Computed values

* BaMgC2O6 (R-3): r2SCAN+D4 (remark: without LO-TO splitting) highest phonon wavenumber at q = 0 (without LO–TO splitting) 1462 cm^-1
* Co3Si (Pm-3m, No. 221), +1.5% isotropic strain within the (111) plane: hybrid DFT (HSE06) volume per atom 11.8 Å³ per atom
* IrIn6 (P4/mmm, No. 123): DFT (r2SCAN) lowest zone-centre optic mode frequency (negative when imaginary) 13.48 cm^-1
* WMoTe4 (R3m): rVV10 E_f -0.07 eV atom⁻¹